Simulation summary

Formula & Space group & Method & ΔE$_{mix}$ vs. C2/m InAl$_2$S$_3$ and C2/m InAl$_2$Se$_3$ [meV atom⁻¹] \\
\hline
monoclinic In$_2$Al$_4$Se$_3$S$_3$ & Cm & r2SCAN+rVV10 & -5.424 \\